MgC5P2H16O9Cl2 (P-1), neutral O vacancy (site 1 of 9), 70-atom cell, from the pure elements by HSE06+D3(BJ) (remark: doubtful: it includes the strain energy of another functional's geometry) => defect formation energy 3.55 eV
orthorhombic TlIn₄I₅ (#71), neutral native In interstitial, 30-atom host supercell, chemical potentials taken from the elemental phases by r2SCAN+rVV10 (remark: doubtful: the cells may differ in a second way, such as a distortion that only some of them made, so their differences needn't come from the stated change) => defect formation energy 0.84 eV
CdHg2S3 (C2), neutral Hg vacancy, 24-atom cell, from the pure elements by rVV10 => defect formation energy 1.97 eV
trigonal TiSn₂Pt₂Se₁₀ (#156), neutral Li interstitial, 45-atom host supercell, chemical potentials taken from the elemental phases by r2SCAN+rVV10 => defect formation energy -1.61 eV
kotulskite (PdTe) (P63/mmc), neutral Pd vacancy, 32-atom cell, Te-rich by SevenNet-l3i5 (machine-learned potential) => defect formation energy -0.47 eV
monoclinic In₃Ga₃N₂As₄ (#8), neutral vacancy on the As sublattice (site 1 of 3), 36-atom host supercell, chemical potentials taken from the elemental phases by HSE06 (remark: doubtful: it includes the strain energy of another functional's geometry) => defect formation energy 2.40 eV
orthorhombic Bi₃InTe₆ (#36), neutral vacancy on the Bi sublattice (site 1 of 2), 40-atom host supercell, chemical potentials taken from the elemental phases by PBEsol => defect formation energy 1.54 eV
Pd6BiO8 (Fm-3m), neutral Bi-on-Pd antisite, 30-atom cell, from the pure elements by HSE06 (remark: doubtful: it includes the strain energy of another functional's geometry) => defect formation energy -0.59 eV